Computed values

homogeneous gas-phase silylation step NbF5 + Si2Cl6 → Nb(SiCl3)F4 + SiCl3F by ωB97M-V//ωB97X-D3(BJ) -> Eckart tunneling correction factor for the highest transition state at 100 °C 1, Eckart tunneling correction factor for the highest transition state at 200 °C 1, Eckart tunneling correction factor for the highest transition state at 300 °C 1, Eckart tunneling correction factor for the highest transition state at 400 °C 1
gas-phase abstraction from ZnCl2 by SiH3 to form ZnCl and SiH3Cl by ωB97M-V//ωB97X-D3(BJ) -> Eckart tunneling correction factor for the highest transition state at 100 °C 1, Eckart tunneling correction factor for the highest transition state at 200 °C 1, Eckart tunneling correction factor for the highest transition state at 300 °C 1, Eckart tunneling correction factor for the highest transition state at 400 °C 1